The band of the Hf-N stretch of N bonded to two C and Hf (mixed with the rock of CH3 bonded to N; 2 modes per cell) at the reacting site after the step Hf-O-H* + Hf(NMe2)4 → Hf-O-Hf(NMe2)3* + HNMe2 (earlier: HfCl4 binds at O-H and loses Cl as HCl, then H2O replaces the grafted group's Cl with OH, releasing HCl (three times)) on (101) surface of α-cristobalite SiO₂ with 4.9 Q³ silanols/nm² (computational cell 1.6 nm² in area) was studied in rev-vdW-DF2 (remark: not checked against measurements; the product may have lower forms), where its infrared intensity (per cell, field normal to the surface) equals 74 km/mol.